First-principles data

We ran an independent-particle absorption spectrum (r2SCAN, shifted to HSE06's gap) on Li2 Mg1 Si1 Te4 (space group #82) (gap: HSE06, wavelength: 248, thickness: 500) and found that its calculated height of the onset of absorption above the band gap is 0.33 eV, its refractive index at 248 nm is 2.82 and its birefringence at 248 nm is 0.080. When W15Te6Se10S14 (space group Cm) is calculated with an independent-particle absorption spectrum (r2SCAN, shifted to HSE06's gap), the calculated height of the onset of absorption above the band gap is 1.18 eV, the birefringence at 589 nm is 1.085 and the refractive index at 589 nm is 4.27. When Al1 Ga1 Na4 O10 Ta2 (space group #26) (gap: HSE06, wavelength: 1550, thickness: 500) is calculated with an independent-particle absorption spectrum (r2SCAN, shifted to HSE06's gap), the calculated height of the onset of absorption above the band gap is 0.57 eV, the refractive index at 1550 nm is 1.87 and the birefringence at 1550 nm is 0.007. When As1 Cd2 I1 (space group #115) is calculated with an independent-particle absorption spectrum (r2SCAN+rVV10, shifted to HSE06's gap), the calculated height of the onset of absorption above the band gap is 0.04 eV, the birefringence at 589 nm is 0.251 and the refractive index at 589 nm is 2.96. When VO (space group P63/mmc) (gap: HSE06, wavelength: 589, thickness: 500) is calculated with an independent-particle absorption spectrum (r2SCAN+U, shifted to HSE06's gap), the calculated height of the onset of absorption above the band gap is 0.30 eV, the refractive index at 589 nm is 2.54 and the birefringence at 589 nm is 0.183.